Formula; Space group; System; Theory; Result
Rb2AlGaS4; C2, no. 5; 1 + 1 superlattice; HSE06; "mean distance from Al to its 4 nearest neighbours 2.255 Å; mean distance from Ga to its 4 nearest neighbours 2.282 Å"
Ga2AlInPAs3; Pm, no. 6; 3 + 3 superlattice; HSE06; "mean distance from Al to its 4 nearest neighbours 2.449 Å; mean distance from In to its 4 nearest neighbours 2.582 Å"